* pristine tungsten (110) substrate, C atom (in CO; bonded to O, and to 4 W of the surface) of reacted tricarbonyl(1,3-cyclohexadiene)ruthenium (split into C8H8O2Ru (on W) and CO (on W)), at a coverage of 0.88/nm²: PBEsol ΔSCF on r²SCAN+rVV10 geometries (remark: its lab check passed, but had no case like this; other products may be lower) core-level C 1s binding energy (from the Fermi level, calibrated to one measured line) 284.97 eV
* polar orthorhombic (Pca21) ZrO2 with Ce on 6.25% of the cation sites, biaxially strained (-2%) (001) film, single Zr30Ce2O64 SQS, coherent polarization reversal by exchange of the polar and nonpolar spacer layers: r²SCAN+rVV10 (remark: this method missed its lab check; real films switch at far lower fields) intrinsic coercive field from the path's steepest slope (forward) 9.1 MV/cm, intrinsic coercive field from the path's steepest slope (backward) 9.1 MV/cm